TaNbP$_2$ (C2) / LDA (remark: doubtful: it includes the strain energy of another functional's geometry) / formation energy: -1.07 eV atom⁻¹
Ni5Cu2 (C2/m) / HSE06 (remark: doubtful) / formation energy: -0.04 eV atom⁻¹
Sr$_2$ZnPBi (Cmc2$_1$) / PBEsol / formation energy: -0.82 eV atom⁻¹
RhPt$_2$Zn$_4$ (I4/mmm) / PET-OMAD-S (machine-learned potential) (remark: doubtful: it relaxed to a cell whose proportions differ from the given one's by over 8%) / formation energy: -0.47 eV atom⁻¹
BaCu$_2$P$_4$ (Fddd) / PBEsol / formation energy: -0.30 eV atom⁻¹
Ti$_2$TaZn$_6$ (P6/mmm) / PBEsol / formation energy: -0.14 eV atom⁻¹
TaTi$_4$Nb$_4$ (Fmm2) / PET-MAD-S 1.6 (machine-learned potential) / formation energy: 0.07 eV atom⁻¹
In$_2$GaP$_2$Sb (Imm2) / PBEsol / formation energy: -0.19 eV atom⁻¹
V$_2$FeNiSn$_2$ (I$\bar{4}$2d) / MACE-MPA-0 (machine-learned potential) / formation energy: -0.03 eV atom⁻¹
ZrNbFe$_2$P$_2$ (Pmn2$_1$) / HSE06 (remark: doubtful: it includes the strain energy of another functional's geometry) / formation energy: -0.65 eV atom⁻¹
IrSi (P21/c) / r2SCAN+rVV10 (remark: doubtful: it includes the strain energy of another functional's geometry) / formation energy: -0.68 eV atom⁻¹; vs experiment: IrSi (Pnma): formation enthalpy -134 kJ/mol (298 K)
Hf$_2$TiS$_4$Se$_2$ (C2/m), free-standing 2D crystal, 1 ML / r2SCAN+D3(BJ) / formation energy: -1.60 eV atom⁻¹
Ta$_5$Mo$_3$ (P4/mmm) / HSE06 (remark: doubtful: it includes the strain energy of another functional's geometry) / formation energy: -0.18 eV atom⁻¹
PbGe$_3$Si$_4$C$_4$Sn$_4$ (C2) / r2SCAN / formation energy: 0.44 eV atom⁻¹
Ta$_4$CoAl (P4/mcc) / mBEEF (remark: doubtful: it includes the strain energy of another functional's geometry) / formation energy: -0.16 eV atom⁻¹
RbCuCl3 (I4/mmm) / r2SCAN+SOC (remark: doubtful: it includes the strain energy of another functional's geometry) / formation energy: -1.38 eV atom⁻¹
Mn$_3$PtS$_8$ (R$\bar{3}$m) / r2SCAN+rVV10 / formation energy: -0.78 eV atom⁻¹
Li$_2$Pb$_2$S$_3$ (C2/m) / PBEsol / formation energy: -0.87 eV atom⁻¹
Zn$_3$V$_2$O$_8$ (zinc orthovanadate) (Cmce) / r2SCAN+D3(BJ)-ATM / formation energy: -2.16 eV atom⁻¹
Ta2Mo5 (R-3m) / PBEsol / formation energy: -0.15 eV atom⁻¹
KGdS2 (R-3m) / HSE06 (remark: doubtful: it includes the strain energy of another functional's geometry) / formation energy: -2.02 eV atom⁻¹
K$_2$TlBr$_3$ (Immm) / LDA (remark: doubtful: it includes the strain energy of another functional's geometry) / formation energy: -1.61 eV atom⁻¹
PtTe$_5$ (P2/m) / r2SCAN / formation energy: -0.17 eV atom⁻¹
VIn$_4$ (Im$\bar{3}$m) / PBEsol / formation energy: 0.08 eV atom⁻¹